Relaxed structures from a DFT study of MoI4 adsorbed on Si-terminated tetragonal MoSi2(112) precovered with 6.5 CH3 per nm²

They can include metastable forms and reference structures, such as a clean host or a free molecule. Learned potentials proposed many of the starting structures, and made any amorphous part.

A slab (C8H24I4Mo25Si60, net moment 0.8 μB), relaxed in rev-vdW-DF2 with the first 48 atoms held:
121
Lattice="12.8556 0 0 -3.222 9.6417 0 0 0 30" pbc="T T F"
Si 3.178 3.18 6
Si 9.606 3.18 6
Si -0.039 6.394 6
Si 6.389 6.394 6
Si 3.172 9.608 6
Si 9.6 9.608 6
Si 5.609 2.397 6.673
Si 12.036 2.397 6.673
Si 2.392 5.611 6.673
Si 8.82 5.611 6.673
Si -0.825 8.825 6.673
Si 5.603 8.825 6.673
Mo 1.581 1.583 7.321
Mo 8.009 1.583 7.321
Mo 4.793 4.797 7.321
Mo 11.22 4.797 7.321
Mo 1.576 8.011 7.321
Mo 8.004 8.011 7.321
Si 3.982 0.769 7.968
Si 10.41 0.769 7.968
Si 0.765 3.983 7.968
Si 7.193 3.983 7.968
Si 3.977 7.197 7.968
Si 10.404 7.197 7.968
Si 3.196 3.199 8.641
Si 9.624 3.199 8.641
Si -0.02 6.413 8.641
Si 6.407 6.413 8.641
Si 3.191 9.627 8.641
Si 9.619 9.627 8.641
Mo 5.597 2.385 9.289
Mo 12.024 2.385 9.289
Mo 2.38 5.599 9.289
Mo 8.808 5.599 9.289
Mo -0.836 8.813 9.289
Mo 5.591 8.813 9.289
Si 1.57 1.571 9.937
Si 7.997 1.571 9.937
Si 4.781 4.785 9.937
Si 11.209 4.785 9.937
Si 1.564 7.999 9.937
Si 7.992 7.999 9.937
Si 4 0.787 10.609
Si 10.428 0.787 10.609
Si 0.784 4.001 10.609
Si 7.212 4.001 10.609
Si 3.995 7.215 10.609
Si 10.423 7.215 10.609
Mo 9.601 3.196 11.2
Mo 0.009 0.001 11.297
Mo 3.201 3.2 11.284
Mo -0.02 6.408 11.312
Mo 6.421 6.392 11.266
Mo 3.201 9.621 11.316
Si 5.592 2.367 11.942
Si 12.005 2.404 11.882
Si 8.831 5.574 11.935
Si 2.314 5.666 11.874
Si 5.609 8.813 11.883
Si -0.839 8.815 12.022
Si 5.013 4.718 12.5
Si 1.614 1.607 12.605
Si 8.066 1.639 12.563
Si 11.248 4.768 12.586
Si 1.64 8.013 12.579
Si 7.961 7.955 12.758
Mo 10.404 0.828 13.091
Mo 10.404 7.16 13.131
Mo 4.028 0.82 13.196
Mo 0.754 3.926 13.2
Mo 4.054 7.18 13.165
Mo 7.279 3.937 13.27
Si 12.628 0.023 13.773
Si 3.144 4.633 13.824
Si 6.355 6.457 13.83
Si -0.13 6.543 13.923
Si 3.382 9.456 13.902
Si 5.777 2.153 14.516
Si 11.734 2.577 14.491
Si 9.224 2.654 14.524
Si 9.567 5.074 14.454
Si 6.084 8.742 14.531
Si 2.674 2.438 14.602
Si 0.601 8.633 14.797
H -2.277 7.664 15.097
H 0.769 4.273 15.196
C -2.703 8.722 15.21
H 7.02 4.274 15.279
C 0.295 5.299 15.309
C 6.627 5.34 15.321
H -1.849 9.267 15.633
H 5.627 5.2 15.755
H -0.624 5.095 15.867
H 1.018 5.809 15.961
H 7.281 5.832 16.045
I 3.357 7.088 15.975
H 9.377 8.618 15.984
Mo 5.556 0.118 16.078
H 7.947 1.438 16.199
H 1.149 1.635 16.344
C 8.758 2.178 16.293
C 9.597 5.523 16.333
C 2.089 2.196 16.377
C 11.817 2.628 16.424
C 6.442 8.583 16.392
H 9.075 6.477 16.503
H 7.447 9.007 16.55
H 10.638 5.692 16.649
H 11.787 1.602 16.825
H -0.135 3.114 16.793
H 10.964 3.171 16.842
H 6.413 7.555 16.775
H 9.561 1.694 16.854
H 8.348 3.001 16.894
H 1.92 3.155 16.889
H 2.8 1.614 16.967
H 9.158 4.768 16.996
H 5.733 9.167 16.995
I 5.257 2.782 17.107
I 0.073 8.541 17.539
I 3.561 9.49 18.601

A slab (C8H24I4Mo25Si60, net moment 2.1 μB), relaxed in rev-vdW-DF2 with the first 48 atoms held:
121
Lattice="12.8556 0 0 -3.222 9.6417 0 0 0 30" pbc="T T F"
Si 3.178 3.18 6
Si 9.606 3.18 6
Si -0.039 6.394 6
Si 6.389 6.394 6
Si 3.172 9.608 6
Si 9.6 9.608 6
Si 5.609 2.397 6.673
Si 12.036 2.397 6.673
Si 2.392 5.611 6.673
Si 8.82 5.611 6.673
Si -0.825 8.825 6.673
Si 5.603 8.825 6.673
Mo 1.581 1.583 7.321
Mo 8.009 1.583 7.321
Mo 4.793 4.797 7.321
Mo 11.22 4.797 7.321
Mo 1.576 8.011 7.321
Mo 8.004 8.011 7.321
Si 3.982 0.769 7.968
Si 10.41 0.769 7.968
Si 0.765 3.983 7.968
Si 7.193 3.983 7.968
Si 3.977 7.197 7.968
Si 10.404 7.197 7.968
Si 3.196 3.199 8.641
Si 9.624 3.199 8.641
Si -0.02 6.413 8.641
Si 6.407 6.413 8.641
Si 3.191 9.627 8.641
Si 9.619 9.627 8.641
Mo 5.597 2.385 9.289
Mo 12.024 2.385 9.289
Mo 2.38 5.599 9.289
Mo 8.808 5.599 9.289
Mo -0.836 8.813 9.289
Mo 5.591 8.813 9.289
Si 1.57 1.571 9.937
Si 7.997 1.571 9.937
Si 4.781 4.785 9.937
Si 11.209 4.785 9.937
Si 1.564 7.999 9.937
Si 7.992 7.999 9.937
Si 4 0.787 10.609
Si 10.428 0.787 10.609
Si 0.784 4.001 10.609
Si 7.212 4.001 10.609
Si 3.995 7.215 10.609
Si 10.423 7.215 10.609
Mo 3.188 9.635 11.245
Mo 9.606 9.619 11.206
Mo 3.204 3.206 11.254
Mo 9.627 3.199 11.265
Mo -0.025 6.405 11.26
Mo 6.425 6.412 11.295
Si 5.615 2.408 11.875
Si 12.037 2.365 11.907
Si 2.403 5.609 11.877
Si 5.615 8.839 11.882
Si -0.857 8.856 11.879
Si 8.815 5.611 12.009
Si -1.558 4.756 12.54
Si 7.996 1.578 12.727
Si 1.552 8.017 12.733
Si 8.083 8.076 12.703
Si 1.555 1.533 12.771
Si 4.756 4.791 12.75
Mo 3.996 0.795 13.116
Mo 0.818 3.991 13.12
Mo -2.351 7.235 13.131
Mo 3.972 7.24 13.104
Mo 10.421 0.815 13.157
Mo 7.184 3.957 13.159
Si 3.163 3.146 13.829
Si -0.004 6.361 13.832
Si 6.253 6.531 13.801
Si 3.129 9.6 13.813
Si 9.593 3.161 13.866
Si 9.404 9.246 14.437
Si -0.444 2.079 14.454
Si 5.637 2.353 14.49
Si 2.415 5.702 14.499
Si -0.732 8.857 14.483
Si 5.458 9.024 14.519
Si 10.308 5.355 14.716
H 7.39 4.442 15.13
C 7.012 5.526 15.223
H 7.879 6.066 15.632
H 6.231 5.455 15.997
C -0.272 2.418 16.331
C 8.946 8.889 16.269
C 5.627 2.381 16.395
C 2.463 5.641 16.404
H 8.617 7.843 16.357
C -0.447 8.785 16.373
C 5.341 8.959 16.424
H -0.159 3.497 16.495
H 0.634 8.642 16.537
C 10.618 5.251 16.586
H 8.134 9.537 16.622
H 0.646 1.926 16.694
H 3.488 5.407 16.737
H 4.397 8.49 16.739
H 2.499 0.108 16.829
H 8.613 0.339 16.833
H 4.973 1.59 16.791
H 6.647 2.231 16.784
H 5.263 3.351 16.769
H 1.776 4.889 16.82
H -1.198 5.523 16.828
H 2.198 6.632 16.807
H 6.179 8.385 16.85
H 11.731 2.053 16.923
H -0.998 7.979 16.877
H 9.807 9.023 16.94
H 10.398 4.263 17.011
H 9.967 5.997 17.073
I 7.043 6.129 19.125
I 9.031 2.357 19.153
Mo 8.76 4.633 20.383
I -1.815 5.863 20.473
I 7.903 4.177 22.776

A slab (C8H24I4Mo25Si60, net moment 2.1 μB), relaxed in rev-vdW-DF2 with the first 48 atoms held:
121
Lattice="12.8556 0 0 -3.222 9.6417 0 0 0 30" pbc="T T F"
Si 3.178 3.18 6
Si 9.606 3.18 6
Si -0.039 6.394 6
Si 6.389 6.394 6
Si 3.172 9.608 6
Si 9.6 9.608 6
Si 5.609 2.397 6.673
Si 12.036 2.397 6.673
Si 2.392 5.611 6.673
Si 8.82 5.611 6.673
Si -0.825 8.825 6.673
Si 5.603 8.825 6.673
Mo 1.581 1.583 7.321
Mo 8.009 1.583 7.321
Mo 4.793 4.797 7.321
Mo 11.22 4.797 7.321
Mo 1.576 8.011 7.321
Mo 8.004 8.011 7.321
Si 3.982 0.769 7.968
Si 10.41 0.769 7.968
Si 0.765 3.983 7.968
Si 7.193 3.983 7.968
Si 3.977 7.197 7.968
Si 10.404 7.197 7.968
Si 3.196 3.199 8.641
Si 9.624 3.199 8.641
Si -0.02 6.413 8.641
Si 6.407 6.413 8.641
Si 3.191 9.627 8.641
Si 9.619 9.627 8.641
Mo 5.597 2.385 9.289
Mo 12.024 2.385 9.289
Mo 2.38 5.599 9.289
Mo 8.808 5.599 9.289
Mo -0.836 8.813 9.289
Mo 5.591 8.813 9.289
Si 1.57 1.571 9.937
Si 7.997 1.571 9.937
Si 4.781 4.785 9.937
Si 11.209 4.785 9.937
Si 1.564 7.999 9.937
Si 7.992 7.999 9.937
Si 4 0.787 10.609
Si 10.428 0.787 10.609
Si 0.784 4.001 10.609
Si 7.212 4.001 10.609
Si 3.995 7.215 10.609
Si 10.423 7.215 10.609
Mo 3.211 3.213 11.24
Mo 9.622 3.202 11.238
Mo -0.019 6.415 11.235
Mo 6.4 6.406 11.213
Mo 3.199 9.629 11.239
Mo 9.61 9.62 11.224
Si -0.787 2.381 11.868
Si 5.61 2.412 11.88
Si 2.41 5.61 11.877
Si 8.796 5.631 11.896
Si 5.628 8.798 11.898
Si -0.85 8.867 11.864
Si 4.841 4.847 12.719
Si 8.037 8.05 12.733
Si 8.005 1.564 12.777
Si 11.2 4.795 12.76
Si 1.559 7.999 12.752
Mo 4.012 0.79 13.111
Mo 10.454 0.806 13.129
Si 1.453 1.459 13.053
Mo 0.792 4.013 13.111
Mo 7.227 4.013 13.13
Mo -2.413 7.245 13.123
Mo 4.003 7.236 13.136
Si 3.163 3.161 13.783
Si 9.559 3.183 13.81
Si -0.06 6.371 13.797
Si 3.167 9.575 13.808
Si 9.483 9.5 14.275
Si 6.16 6.182 14.416
Si 5.728 2.331 14.495
Si 11.991 2.523 14.453
Si 2.328 5.737 14.497
Si 8.687 5.821 14.45
Si -0.71 8.806 14.457
Si 5.752 8.755 14.481
H 4.799 5.006 16.126
C 5.682 5.655 16.199
C 9.274 9.292 16.181
C -0.802 2.834 16.333
C 9.042 5.632 16.318
C -0.403 8.819 16.341
C 5.723 2.172 16.4
C 2.182 5.724 16.409
C 5.543 9.081 16.362
H 8.756 0.53 16.518
H -1.054 3.896 16.489
H 10.128 5.711 16.48
H 9.513 8.265 16.486
H 0.658 8.559 16.492
H 8.245 9.529 16.479
H 2.658 0.187 16.749
H 0.311 0.327 16.73
H 5.317 1.196 16.702
H 0.217 2.674 16.717
H 8.697 4.658 16.694
H 6.484 5.09 16.692
H 1.124 5.666 16.704
H 4.6 8.658 16.741
H 6.751 2.269 16.784
H 2.7 4.85 16.833
H 5.42 6.513 16.834
H 2.63 6.632 16.842
H 11.346 2.216 16.904
H 5.116 2.963 16.863
H 8.552 6.424 16.903
H -1.028 8.101 16.892
H 6.377 8.659 16.944
I 8.964 2.642 19.235
I -1.069 5.818 19.358
I 7.653 6.665 19.976
Mo 9.548 4.928 20.319
I 9.851 4.553 22.854

A slab (C8H24I4Mo25Si60, net moment 2.1 μB), relaxed in rev-vdW-DF2 with the first 48 atoms held:
121
Lattice="12.8556 0 0 -3.222 9.6417 0 0 0 30" pbc="T T F"
Si 3.178 3.18 6
Si 9.606 3.18 6
Si -0.039 6.394 6
Si 6.389 6.394 6
Si 3.172 9.608 6
Si 9.6 9.608 6
Si 5.609 2.397 6.673
Si 12.036 2.397 6.673
Si 2.392 5.611 6.673
Si 8.82 5.611 6.673
Si -0.825 8.825 6.673
Si 5.603 8.825 6.673
Mo 1.581 1.583 7.321
Mo 8.009 1.583 7.321
Mo 4.793 4.797 7.321
Mo 11.22 4.797 7.321
Mo 1.576 8.011 7.321
Mo 8.004 8.011 7.321
Si 3.982 0.769 7.968
Si 10.41 0.769 7.968
Si 0.765 3.983 7.968
Si 7.193 3.983 7.968
Si 3.977 7.197 7.968
Si 10.404 7.197 7.968
Si 3.196 3.199 8.641
Si 9.624 3.199 8.641
Si -0.02 6.413 8.641
Si 6.407 6.413 8.641
Si 3.191 9.627 8.641
Si 9.619 9.627 8.641
Mo 5.597 2.385 9.289
Mo 12.024 2.385 9.289
Mo 2.38 5.599 9.289
Mo 8.808 5.599 9.289
Mo -0.836 8.813 9.289
Mo 5.591 8.813 9.289
Si 1.57 1.571 9.937
Si 7.997 1.571 9.937
Si 4.781 4.785 9.937
Si 11.209 4.785 9.937
Si 1.564 7.999 9.937
Si 7.992 7.999 9.937
Si 4 0.787 10.609
Si 10.428 0.787 10.609
Si 0.784 4.001 10.609
Si 7.212 4.001 10.609
Si 3.995 7.215 10.609
Si 10.423 7.215 10.609
Mo 3.188 9.636 11.243
Mo 9.606 9.619 11.207
Mo 3.204 3.205 11.255
Mo 9.627 3.199 11.265
Mo -0.026 6.405 11.259
Mo 6.425 6.412 11.297
Si 5.615 2.408 11.875
Si 12.038 2.365 11.905
Si 2.404 5.608 11.873
Si 5.615 8.84 11.881
Si -0.857 8.856 11.88
Si 8.816 5.611 12.008
Si -1.559 4.756 12.543
Si 7.995 1.577 12.727
Si 1.55 8.014 12.732
Si 8.082 8.076 12.704
Si 1.555 1.531 12.776
Si 4.756 4.791 12.754
Mo 3.998 0.794 13.117
Mo 0.819 3.993 13.119
Mo -2.351 7.234 13.136
Mo 3.972 7.242 13.1
Mo 10.421 0.815 13.155
Mo 7.185 3.958 13.159
Si 3.165 3.143 13.833
Si -0.007 6.358 13.833
Si 6.25 6.536 13.805
Si 3.131 9.595 13.809
Si 9.593 3.161 13.863
Si -0.448 2.082 14.446
Si 9.41 9.251 14.428
Si 5.655 2.338 14.488
Si 2.412 5.707 14.482
Si -0.712 8.842 14.485
Si 5.458 9.031 14.523
Si 10.293 5.354 14.724
H 7.374 4.448 15.138
C 7.002 5.532 15.234
H 7.869 6.072 15.641
H 6.215 5.467 16.004
C -0.277 2.421 16.323
H 8.636 7.847 16.35
C 8.955 8.896 16.264
C 5.681 2.345 16.391
C 2.45 5.67 16.378
C -0.43 8.774 16.375
C 5.346 8.989 16.43
H -0.156 3.499 16.489
H 0.651 8.639 16.544
C 10.568 5.224 16.607
H 8.137 9.537 16.616
H 0.639 1.927 16.684
H 3.46 5.392 16.719
H 2.508 0.096 16.829
H 8.675 0.365 16.838
H 5.051 1.538 16.794
H 6.714 2.208 16.753
H 5.308 3.303 16.786
H 1.727 4.96 16.806
H 2.236 6.679 16.765
H 4.382 8.569 16.754
H 11.726 2.056 16.914
H -1.243 5.455 16.869
H -0.976 7.963 16.878
H 6.152 8.37 16.855
H 9.818 9.04 16.931
H 10.31 4.236 17.013
H 9.935 5.985 17.092
I 5.644 5.719 19.182
I 2.682 2.672 19.257
I 1.583 6.733 20.078
Mo 3.433 4.926 20.307
I 3.905 4.547 22.816

A slab (C8H24I4Mo25Si60, net moment 0.7 μB), relaxed in rev-vdW-DF2 with the first 48 atoms held:
121
Lattice="12.8556 0 0 -3.222 9.6417 0 0 0 30" pbc="T T F"
Si 3.178 3.18 6
Si 9.606 3.18 6
Si -0.039 6.394 6
Si 6.389 6.394 6
Si 3.172 9.608 6
Si 9.6 9.608 6
Si 5.609 2.397 6.673
Si 12.036 2.397 6.673
Si 2.392 5.611 6.673
Si 8.82 5.611 6.673
Si -0.825 8.825 6.673
Si 5.603 8.825 6.673
Mo 1.581 1.583 7.321
Mo 8.009 1.583 7.321
Mo 4.793 4.797 7.321
Mo 11.22 4.797 7.321
Mo 1.576 8.011 7.321
Mo 8.004 8.011 7.321
Si 3.982 0.769 7.968
Si 10.41 0.769 7.968
Si 0.765 3.983 7.968
Si 7.193 3.983 7.968
Si 3.977 7.197 7.968
Si 10.404 7.197 7.968
Si 3.196 3.199 8.641
Si 9.624 3.199 8.641
Si -0.02 6.413 8.641
Si 6.407 6.413 8.641
Si 3.191 9.627 8.641
Si 9.619 9.627 8.641
Mo 5.597 2.385 9.289
Mo 12.024 2.385 9.289
Mo 2.38 5.599 9.289
Mo 8.808 5.599 9.289
Mo -0.836 8.813 9.289
Mo 5.591 8.813 9.289
Si 1.57 1.571 9.937
Si 7.997 1.571 9.937
Si 4.781 4.785 9.937
Si 11.209 4.785 9.937
Si 1.564 7.999 9.937
Si 7.992 7.999 9.937
Si 4 0.787 10.609
Si 10.428 0.787 10.609
Si 0.784 4.001 10.609
Si 7.212 4.001 10.609
Si 3.995 7.215 10.609
Si 10.423 7.215 10.609
Mo 9.613 3.189 11.179
Mo 6.405 6.403 11.202
Mo 0.023 0.003 11.291
Mo 3.192 3.208 11.283
Mo -0.023 6.412 11.307
Mo 3.196 9.611 11.312
Si 5.598 2.399 11.942
Si 11.999 2.403 11.887
Si 8.818 5.586 11.887
Si 2.309 5.675 11.869
Si 5.624 8.779 11.886
Si -0.83 8.828 12.023
Si 1.617 1.624 12.6
Si 8.07 1.632 12.589
Si 5.038 4.805 12.555
Si 1.663 8.003 12.585
Si 11.174 4.766 12.656
Si 7.88 7.843 12.866
Mo 10.401 0.805 13.07
Mo 7.283 3.989 13.142
Mo 10.378 7.167 13.126
Mo 4.051 0.829 13.194
Mo 0.728 3.942 13.203
Mo 4.076 7.175 13.21
Si 9.368 9.621 13.748
Si 3.121 4.629 13.806
Si -0.174 6.53 13.914
Si 3.416 9.53 13.896
Si 6.373 6.137 14.314
Si 5.747 2.319 14.529
Si 11.688 2.588 14.483
Si 9.226 2.776 14.459
Si 9.184 5.279 14.461
Si 6.063 8.627 14.472
Si 2.684 2.438 14.603
Si 0.559 8.634 14.761
H -2.29 7.672 15.102
H 0.715 4.288 15.221
C -2.699 8.739 15.197
C 0.218 5.301 15.326
H -1.833 9.294 15.579
H -0.725 5.09 15.84
I 3.212 7.187 15.92
Mo 5.5 0.166 16.044
H 0.907 5.824 16.005
H 9.4 8.667 15.993
H 8.028 1.433 16.14
C 8.633 2.35 16.209
H 5.174 5.213 16.238
C 6.138 5.732 16.165
H 1.066 1.651 16.254
C 2.023 2.175 16.347
C 9.377 5.628 16.344
C 6.512 8.836 16.313
C 11.765 2.661 16.416
H 10.001 0.246 16.464
H 6.908 5.016 16.473
H 7.395 8.218 16.528
H 7.963 3.129 16.593
H 10.423 5.891 16.564
H 8.763 6.499 16.616
H 11.648 1.65 16.839
H -0.161 3.085 16.797
H 10.952 3.284 16.803
H 1.863 3.13 16.87
H 6.119 6.563 16.876
H 2.681 1.557 16.96
H 9.404 2.162 16.961
H 9.081 4.797 16.996
H 5.717 8.58 17.026
I 5.147 2.693 17.175
I 0.052 8.552 17.537
I 3.598 9.498 18.538
